First-principles data

Crystal; Space group; System; Theory; Remark; Result
Al1 Nb2; P63/mmc, #194; neutral Al_Nb center (11-fold site), Nb-rich limit, 36-atom supercell; BLYP; doubtful: it includes the strain energy of another functional's geometry; E_form 0.31 eV
Mo1 Si6 W2; C222, #21; -; DFT (PBEsol); doubtful: it includes the strain energy of another functional's geometry; formation energy per atom -0.44 eV atom⁻¹
N3 Sc2 Y1; Immm, #71; (001) surface, d_slab = 19.5 Å; DFT (PBEsol); -; electron work function 3.61 eV
MgZnO2; Pmn21; (100) surface, 9.9 Å film; DFT-LDA; doubtful: it includes the strain energy of another functional's geometry; specific surface energy 1.34 J/m2
ordered W0.5Mo0.5O3; Pm, #6; two-dimensional (2D) nanosheet, 1L; DFT-LDA; doubtful: it includes the strain energy of another functional's geometry; formation energy per atom -2.30 eV atom⁻¹
Pt1 Se1 Te1; P3m1, #156; neutral F_i center, 27-atom supercell, referenced to the pure elements; PBE+D3(BJ); -; E_form -0.48 eV
calcium carbide (CaC2); Cmcm, #63; -; DFT (PBEsol); -; theoretical bandgap 0.00 eV
ordered In0.5Al0.5N; I-42d, #122; neutral v_N center, simulation box of 32 atoms; r2SCAN+D4; doubtful; "total spin moment ms of the cell 0.375 μB; maximum local spin moment 0.023 μB"